DFT results

| Formula | Symmetry | Method | Remark | E_form [eV/atom] |
|---|---|---|---|---|
| Ni3Pt3FeCr | No. 115 | MACE-MPA-0 (machine-learned potential) | - | -0.18 |
| ZnPb2F6 | No. 71 | PET-MAD-S 1.6 (machine-learned potential) | doubtful: it includes the strain energy of another functional's geometry | -2.51 |
| VTi2ZrS8 | No. 10 | GGA-PBEsol | - | -1.19 |
| ZnZrP | No. 189 | PW91 | doubtful: it includes the strain energy of another functional's geometry | -0.62 |
| SnHfSrBaO6 | No. 82 | SevenNet-l3i5 (machine-learned potential) | - | -2.80 |
| HgZn2SeTe2 | P3m1 | GGA-PBEsol | - | -0.35 |
| GaIn5N5Sb | No. 156 | PET-MAD-S 1.6 (machine-learned potential) | - | -0.10 |
| cubic barium lead oxide | No. 221 | GGA-PBE | doubtful: it includes the strain energy of another functional's geometry | -1.65 |